GGA-PBEsol predicts that the (11-20) surface of InAlAsSb (P3m1, No. 156) (4.3 Å thin film) has an EA of 3.8 eV.